Calculated properties

Compound	Space group	Case	Theory	Remark	Surface formation energy [J/m²]	observed
VReBe$_{4}$	F$\bar{4}$3m	(311) face	DFT-r2SCAN	-	3.58	-
K$_{4}$ThO$_{4}$	P$\bar{1}$	(101) face	DFT-r2SCAN	perhaps lowered by a distortion	0.30	-
TaWMo	Fmm2	(113) face	DFT-r2SCAN	-	3.11	-
columbite titanium dioxide	-	(021) face	DFT-r2SCAN	-	1.12	TiO2 (rutile, P42/mnm): mean surface energy = 2.2 J/m² (surface enthalpy)